Calculated properties

With r2SCAN+rVV10, we obtain for a free-standing (001) film of 8 cation layers cut from polar orthorhombic (Pca21) HfO2 (polar axis c, bare, faces named by its polarization as cut) (remark: not checked against measurements; the film left that phase as it relaxed, and what it became depends on the search) a vertical distance from cation layer 1 to cation layer 2, counted from the surface with positive bound charge of 2.631 angstrom, a vertical distance from cation layer 2 to cation layer 3, counted from the surface with positive bound charge of 2.616 angstrom, a vertical distance from cation layer 3 to cation layer 4, counted from the surface with positive bound charge of 2.603 angstrom, a vertical distance from cation layer 4 to cation layer 5, counted from the surface with positive bound charge of 2.598 angstrom, a vertical distance from cation layer 5 to cation layer 6, counted from the surface with positive bound charge of 2.603 angstrom and a vertical distance from cation layer 6 to cation layer 7, counted from the surface with positive bound charge of 2.616 angstrom.

With PBEsol ΔSCF on r2SCAN geometries, we obtain for an N atom (bonded to 6 Ti at 2.09 to 2.13 Å; 3.0 Å from the defect's centre; 2.1 Å into the electrode from the electrode's outer plane against the amorphous HfO2) at O on N's site (4.2 Å into the electrode from the electrode's outer plane against the amorphous HfO2) in a stack of a-HfO2/a-SiO2 between TiN(001) electrodes with 1.7 extra O atoms per nm² (remark: atoms' shifts narrowly missed their lab check; one small model of the interface) a N 1s BE (vs. EF, calibrated to one measured line) of 397.54 eV, a N 1s CLS vs. the average BE in the defect-free electrode interior of 0.14 eV, an initial-state contribution to the N 1s core-level shift relative to the mean line position inside the electrode without the defect of 0.09 eV and a final-state contribution to the N 1s core-level shift relative to the mean line inside the electrode without the defect of 0.05 eV.

With ωB97M-V/C-PCM//B3LYP-D4, we obtain for the aqueous cleavage of the Si-N bond of Si(CH3)(OH)2-NHSiH3 (a cluster model of SiCN) by OH⁻ (3 further explicit waters, etchant at 1 mol/L, associative path) (remark: this method missed its lab check) a Gibbs free energy of the reactant complex relative to the separated reactants at 25 °C of 5.5 kJ mol⁻¹, a Gibbs free energy change at 25 °C from the separated reactants to transition state 1 (Si-O bond-forming step) of 52.9 kJ mol⁻¹, a G(adduct intermediate) − G(separated reactants) at 25 °C of 36.5 kJ mol⁻¹, a Gibbs energy of the Si–N cleavage/H-transfer transition state TS2 at 25 °C relative to the reactants at infinite separation of 67.7 kJ mol⁻¹ and a ΔG of the product complex vs. separated reactants (25 °C) of -31.3 kJ mol⁻¹.

With transition-state theory on HSE06-D3(BJ)//r2SCAN+rVV10, we obtain for the reaction Si-H* + Hf(NEtMe)4 → Si-Hf(NEtMe)3* + HNEtMe (ligand exchange on a hydrogen-ended surface) on H-covered Si(100)-(2×1) at 1 ML (one H per dimer atom) (1.18 nm² surface cell) (remark: not checked against measurements; a lower path may exist; crowded by its periodic images; the products lie above the transition state) a log10 k (s⁻¹) for barrier crossing from the adsorbed state, 100 °C of 5.5, a log10 k (s⁻¹) for barrier crossing from the adsorbed state, 200 °C of 7.0, a log10 k (s⁻¹) for barrier crossing from the adsorbed state, 300 °C of 8.0 and a log10 k (s⁻¹) for barrier crossing from the adsorbed state, 400 °C of 8.8.

Calculations on a 180°-twisted SnSe2 bilayer with AbC AcB stacking (out-of-plane pressure of 4 GPa, stacking labeled bottom to top, anions in uppercase) with optB86b-vdW (remark: not checked against measurements) yield a vacuum-aligned VBM (upper-side vacuum) of -5.889 eV and a vacuum-aligned CBM (top-side vacuum reference) of -5.419 eV.

Calculations on a single Ir adatom on Co(0001) with RPBE yield a shortest adatom–Co bond length at the saddle point of the hop with the lowest activation energy of 2.32 angstrom, a height above the topmost atom of the clean surface at the saddle point of the lowest-barrier hop of 1.82 angstrom, a Bader partial charge at the lowest-barrier hop's transition state of -0.47 e and a size of the adatom's Hirshfeld spin moment at the activated state of the easiest hop of 1.45 Bohr magnetons.

With HSE06 on r2SCAN geometries, we obtain for a Ga atom (neighbours O at 1.81, 1.85 and 1.90 Å; H at 1.62 Å; nearest metal Zn at 3.00 Å; 1.62 Å from the defect) at an O vacancy holding one H (charge 0; as H on metal; the missing O was bonded to 2 Ga and 1 Zn; nearest metals Zn at 1.8 Å, Ga at 1.9 Å, Ga at 2.1 Å, Zn at 3.4 Å and Ga at 3.5 Å) in amorphous Ga-Zn oxide (Ga:Zn = 1:1) (remark: a learned potential made the glass; this form is never the stable one in HSE06) a spin-up minus spin-down s-electron count in the atomic PAW sphere of 0.022 electrons, a spin-up minus spin-down p occupancy of the atom's PAW sphere of 0.028 electrons and a d contribution to the atomic spin moment inside the PAW sphere of 0.003 electrons.

With DFT-HSE06, we obtain for an adatom of Cr on free-standing monolayer 2H-MoS2 (remark: a hybrid suits the metal reservoir poorly; not checked against measurements) an uncharged-defect formation energy (μ_Cr from bulk bcc Cr) of 2.01 eV.

With DFT-r2SCAN, we obtain for Ti on the Ru site at the Σ3 (112)[1-10] symmetric tilt grain boundary of CsCl-type RuAl (1.15 solutes per nm² of boundary) a shortest Ti–Ru interatomic distance of 2.36 angstrom, a shortest Ti–Al interatomic distance of 2.63 angstrom, a q_Bader(Ti solute) of 1.28 e and an expansion normal to the boundary relative to the clean boundary of 0.02 angstrom.

Calculations on an O atom (bonded to 1 In and 2 Ga; 3.12 Å from the defect) at interstitial H (charge +1; as a hydroxyl; nearest metals Ga at 2.4 Å, In at 2.6 Å, In at 2.7 Å, In at 3.0 Å and Ga at 3.3 Å) in amorphous In-Ga-Zn oxide (In:Ga:Zn = 2:2:1) with HSE06 on r2SCAN geometries (remark: such values missed their lab check; a learned potential made the glass; includes a lasting rearrangement of the glass) yield a ¹⁷O quadrupole coupling constant (C_Q) of 5.64 MHz.

Calculations on a Zn atom (bonded to 4 O; 3.58 Å from the defect) at an O vacancy (charge +2; the missing O was bonded to 1 In, 1 Ga and 2 Zn; nearest metals Ga at 2.0 Å, Zn at 2.1 Å, Zn at 2.2 Å, In at 2.4 Å and Ga at 3.5 Å) in amorphous InGaZnO4 with LAK on r2SCAN geometries (remark: such values missed their lab check; a learned potential made the glass) yield a ⁶⁷Zn C_Q of 34.1 MHz.

Calculations on C_{Si} in zirconium silicide ZrSi (No. 63) with r2SCAN + defect scattering theory (remark: not checked against measurements) yield a Tr(Δρ0)/(3c) (c → 0) of 7.44 μΩ cm per at.%, an a-axis residual resistivity per atomic percent in the dilute limit of 8.46 μΩ cm per at.%, a specific residual resistivity along the b axis (dilute limit) of 7.34 μΩ cm per at.% and a specific residual resistivity along the c axis (dilute limit) of 6.53 μΩ cm per at.%.

Calculations on a surface Si atom (bonded to Si and 3 Ti, and to 2 Si of the adsorbate; 0.1 Å above the adsorbate-free surface's top heavy atom) beside reacted Si2H6 (split into 2 × SiH3 (on Si and Ti)) on clean C54 TiSi2(001) surface (surface coverage 0.64 nm⁻²) with r2SCAN ΔSCF on r2SCAN+rVV10 geometries (remark: its lab check passed, but had no case like this; the thin slab distorts; the surface is metastable, as it has a lower form; other products may be lower) yield a Si 2p3/2 BE (vs. EF, one-point calibration to experiment) of 99.51 eV, a Si 2p3/2 binding energy shift relative to the substrate peak of 0.54 eV, an initial-state component of the Si 2p3/2 binding energy shift with respect to the substrate line of 0.46 eV and a Si 2p3/2 XPS shift due to final-state effects, measured from the substrate's own peak of 0.08 eV.

Calculations on gaseous MoOF4⁻ (doublet, anion of: tetrafluorooxomolybdenum) with ωB97X-D3(BJ) yield an internuclear separation R(Mo–O) of 1.657 angstrom, a center–ligand internuclear distance R(Mo–F) of 1.920 angstrom, a minimum bond angle θ(F–Mo–F) of 84 degrees, a largest angle subtended at Mo by two F atoms of 144 degrees and a F–Mo–O angle of 108 degrees.

Calculations on the gas-phase dissociative electron attachment e⁻ + Cu(CO) → Cu⁻ + CO with PBE0-D3(BJ)//ωB97X-D3(BJ) (remark: not checked against measurements) yield a thermochemical threshold Eth(0 K) of -0.55 eV.

With HSE06-D3(BJ)//r2SCAN+rVV10, we obtain for the ligand transfer O* + SO2Cl2 → O-SO2Cl* + Cl*, which hands Cl to a top Sn atom (originally bonded to 5 O) on clean (110) facet of rutile-structured SnO2 (1.29 nm² surface cell) (remark: not checked against measurements; a higher saddle may lie on the way; sensitive to the slab's thickness; the barrier may be largely the molecule's release from another site) an E(TS) − E(adsorbed state) of 1.38 eV, a TS energy relative to separated reactants of 0.11 eV, a reverse reaction barrier of 2.78 eV and an overall barrier (largest rise from any state to a later one) of 1.38 eV.

Calculations on an H atom (neighbours Zn at 1.78 Å (which has 4 O); nearest O at 2.09 and 2.16 Å) with the most spin in its sphere at interstitial H (charge 0; as H on metal; nearest metals Zn at 1.8 Å, Ga at 2.6 Å, Zn at 2.8 Å, In at 2.8 Å and In at 3.1 Å) in amorphous In-Ga-Zn oxide (In:Ga:Zn = 4:2:3) with DFT-r2SCAN (remark: a learned potential made the glass; the structure isn't a minimum in HSE06; this form is never the stable one in HSE06) yield an A_iso(¹H) of 996 MHz, a principal ¹H hyperfine coupling constant of least magnitude of 992 MHz, an A_mid(¹H) (hyperfine principal value of intermediate magnitude) of 996 MHz and a largest-magnitude principal value of the ¹H hyperfine tensor of 998 MHz.

With DFT-r2SCAN, we obtain for the N_{i}-O_{i} associate in 4H-SiC (4H polytype, charge +1, on the C site with 4 Si at 1.89 Å, atom: Si with 1 N at 1.63 Å, 1 O at 1.73 Å and 2 C at 1.78 Å, 1.6 Å from the defect) a ground-state Bader charge of Si of 2.92 e and a Bader charge difference Δq of Si (defective minus pristine crystal) of 0.19 e.

With r2SCAN ΔSCF on r2SCAN+rVV10 geometries, we obtain for a surface Ti atom (bonded to 5 N, and to 2 C of the adsorbate; 0.3 Å above the adsorbate-free surface's top heavy atom) beside intact adsorbed tricarbonyl(2,3-dimethylbutadiene)ruthenium on pristine TiN (100) facet (surface coverage 0.86 nm⁻²) (remark: its lab check passed, but had no case like this; its calibration, in a metal, may not carry over) a Ti 2p3/2 BE (vs. EF, one-point calibration to experiment) of 454.89 eV.

Calculations on the elementary step TiCl4* + AlH2* → AlH2Cl* + TiCl3* on the Al-terminated (110) surface of γ-TiAl with harmonic transition-state theory on RPBE//rev-vdW-DF2 yield a log₁₀(k1/s⁻¹), forward step, per site with θ = 1 for each adsorbed reactant, T = 200 °C of 8.7, a log₁₀(k1/s⁻¹), forward step, per site with θ = 1 for each adsorbed reactant, T = 300 °C of 9.5 and a log₁₀(k1/s⁻¹), forward step, per site with θ = 1 for each adsorbed reactant, T = 400 °C of 10.0.

Calculations on oxygen interstitial (O_i) in a-In-Ga-Zn-O with In:Ga:Zn = 3:1:1 (peroxo site (q = 0 geometry), O(1)–In 2.11/2.11 Å, O(2)–Zn 2.06 Å, O(2)–In 2.15 Å) with DFT-HSE06 (remark: a learned potential made the glass; not checked against measurements, and a related check on crystals missed; one site in one model) yield a trap level Et − Ev (0/2−) of 1.42 eV.

With DFT-r2SCAN, we obtain for B migration by the interstitial mechanism in beta-Ga2O3 (C2/m) (path: the lowest for long-range travel along one line, charge +3) (remark: a rival form or path lies close; not checked against measurements) a diffusion barrier at -1.5% volume change under isotropic (hydrostatic) strain of 1.227 eV, a diffusion barrier at +1.5% volume change under isotropic (hydrostatic) strain of 1.201 eV, an activation energy for migration under -2% biaxial strain in the (001) plane of 1.416 eV, an activation energy for migration under +2% biaxial strain in the (001) plane of 1.002 eV, an Em under [100] uniaxial stress at -1% strain of 1.273 eV and an Em under [100] uniaxial stress at +1% strain of 1.154 eV.

With HSE06 (partly with r2SCAN force constants) + T-matrix and Boltzmann transport, we obtain for Se_{As} in zincblende AlAs (No. 216) (+1 charge state, 1 × 10²⁰ defects per cm³, excluding phonon scattering by free carriers) (remark: the same calculation in r2SCAN missed its lab check on dopants that give free carriers; the change in the bonds probably reaches beyond the atoms calculated) a lattice thermal conductivity at 300 K with defect scattering from the mass difference only of 99.2 W m⁻¹ K⁻¹.

With ωB97M-V//ωB97X-D3(BJ), we obtain for gaseous Rh(CO)3 (name: tricarbonylrhodium) an energy of the relaxed cation relative to the cation at the neutral geometry of -0.45 eV and an anion relaxation energy (E_relaxed − E_neutral geometry) of -0.58 eV.